With DFT (r2SCAN), we obtain for Pd2PtGa (P4/mmm) a mean Bader charge (Pd) of -0.14 e, a mean Bader charge (Pt) of -0.53 e and a mean Bader charge (Ga) of 0.81 e.
With DFT (r2SCAN), we obtain for PdSi (P4/nmm) a mean Bader charge (Pd) of -0.61 e and a mean Bader charge (Si) of 0.61 e.
With DFT (r2SCAN), we obtain for tetragonal Ga5PdU (P4/mmm) a mean Bader charge (U) of 1.21 e, a mean Bader charge (Pd) of -0.95 e and a mean Bader charge (Ga) of -0.05 e.
With DFT (r2SCAN), we obtain for triclinic YSr2F8 (P-1) a mean Bader charge (Sr) of 1.73 e, a mean Bader charge (Y) of 2.42 e and a mean Bader charge (F) of -0.74 e.
Calculations on monoclinic Tl2CmP2S7 (C2/m) with r2SCAN+rVV10 yield a mean Bader charge (Tl) of 0.70 e, a mean Bader charge (Cm) of 1.89 e, a mean Bader charge (P) of 1.52 e and a mean Bader charge (S) of -0.90 e.
Calculations on orthorhombic W6VNb (Cmmm) with DFT (r2SCAN) yield a mean Bader charge (Nb) of 0.76 e, a mean Bader charge (V) of 0.86 e and a mean Bader charge (W) of -0.27 e.
Calculations on monoclinic Ta2CrBa3O9 (C2/m) with r2SCAN+U yield a mean Bader charge (Ba) of 1.59 e, a mean Bader charge (Cr) of 1.53 e, a mean Bader charge (Ta) of 2.94 e and a mean Bader charge (O) of -1.35 e.
Calculations on Hf7B6CN2 (Cmmm) with DFT (r2SCAN) yield a mean Bader charge (Hf) of 1.75 e, a mean Bader charge (B) of -1.02 e, a mean Bader charge (C) of -2.16 e and a mean Bader charge (N) of -1.99 e.